MoTlRbO4 in P2_1/m, No. 11 by r²SCAN shifted to the HSE06 gap => absorption threshold for vertical transitions at α = 1 μm⁻¹ 4.42 eV, calculated onset energy in excess of the band gap Eg 0.28 eV, absorption threshold for vertical transitions at α = 10 μm⁻¹ 4.45 eV, direct optical absorption coefficient α at λ = 589 nm 0.00 per μm, theoretical maximum power conversion efficiency of a 0.5 μm thick solar cell from direct absorption 0.0 %